Simulation summary

SevenNet-0 (machine-learned potential) predicts that AgOsSc2 (space group P4/mmm) has a volume of 18.5 A^3/atom. r²SCAN gives TlInCdGeS4 (space group I222) a volume of 24.9 A^3/atom. r²SCAN gives Bi4Hf5 (space group I4/m) (-0.8% biaxial strain in the (001) plane) a volume of 26.0 A^3/atom. AM05 gives Au4Zn2Al (space group I4/mmm) (+2.4% biaxial strain in the (001) plane) (remark: doubtful: it relaxed to a cell whose proportions differ from the given one's by over 8%) a volume of 16.7 A^3/atom.